Computed values

formula; space group; method; volume [Å³/atom]
ordered PbS0.4Se0.6; #166; r²SCAN; 28.3